{"formula": "a single Al adatom on TiN(111), with a full layer of NH in the places of the next N", "xc": "rev-vdW-DF2", "remark": "the same calculation in r2SCAN+rVV10 missed its lab check on metal adatoms; an idealized termination", "Ead, free-atom reference (negative for exothermic adsorption) [eV]": -3.424}
{"formula": "interstitial H near the interface of amorphous Al2O3 on bixbyite In2O3(001)", "case": "7.3 Å into the bixbyite In2O3 from interface 1, bonded to 1 O at charge +1, bonded to 2 In at charge -1", "xc": "HISS", "remark": "one site in one model; one charge is only metastable; its depth differs with its charge; the same calculation in HSE06 missed its lab check", "charge-transition level (+1/0) above the valence band edge of bixbyite In2O3 [eV]": 6.05, "charge-transition level (+1/-1) above the valence band edge of bixbyite In2O3 [eV]": 4.43}
{"formula": "H2S on a fluorinated bixbyite Y2O3(111) slab with 9.3 surface F per nm²", "case": "undissociated, 0.52 molecules/nm²", "xc": "r²SCAN+rVV10", "remark": "one of several forms of this termination; at best metastable, as a reacted form is lower in r2SCAN+rVV10", "Bader net charge on the adsorbed molecule or its fragments [e]": 0.06, "ΔE_vac on adsorption [eV]": -0.21}
{"formula": "gaseous Mo(iPr)Cl5", "case": "name: pentachloro(isopropyl)molybdenum", "xc": "PBE0-D3(BJ)//ωB97X-D3(BJ)", "remark": "not checked against measurements", "VIE [eV]": 9.24, "IP_ad (cation rearranges during geometry optimization) [eV]": 6.58, "EA_v [eV]": 3.69, "adiabatic electron affinity (AEA) [eV]": 3.96, "vertical electron detachment energy of the anion [eV]": 4.19}